trigonal UB12H12 in P31c by r²SCAN => bulk modulus K 27 GPa
monoclinic Y6SbAs2P3 in C2/m by r²SCAN => bulk modulus K 82 GPa
tetragonal Sc3Rh2Al in P4/mmm by r²SCAN => bulk modulus K 116 GPa
hexagonal LaNi4Cu in P-6m2 by r²SCAN => bulk modulus K 141 GPa